formula  symmetry  functional  net magnetic moment μ [μ_B/atom]
Li5Ni2NbO8  P2  HSE06  0.0
Tl2Cu2GeTe4  Fmm2  HSEsol  0.0
tetragonal yttrium dicarbide  -  PBE  0.0
lithium calcium gallium nitride LiCaGaN2  P21/c  r2SCAN  0.0
hafnium osmium silicide HfOsSi  P-62m  r2SCAN  0.0
antimony trifluoride  Pnma  r²SCAN+D4  0.0
IrTe2I  P21/c  r²SCAN+D4  0.0
Ta3Ir2Si3  Cmcm  PBE  0.0
Nb6OsPt intermetallic  Pm-3  r2SCAN  0.0
yttrium osmium silicide YOs3Si2  P6/mmm  r2SCAN  0.2
potassium sodium aluminum hydride K2NaAlH6  Fm-3m  PBE  0.0
Co2RhSn3  Cmmm  r2SCAN  0.0